Computed values

transition-state theory on optB88-vdW//r²SCAN+rVV10 run on methylated amorphous SiO2 (a model of SiOCH), with 2.8 Si-CH3 and 1.4 OH per nm², MoCl5 adsorbed on a full inhibitor layer of butylphosphonic acid (bound by BuPO3H2 + OH* → PC4H10O3* + H2O; 0.7 per nm²), 1.45 nm² cell, gas at 10 Pa (remark: not checked against measurements; one patch of a glass that a learned potential made; the slab may have a lower form; with estimated vibrations) finished: log10(θ) at adsorption-desorption equilibrium for the intact molecule, 400 °C, reactions ignored = -3.1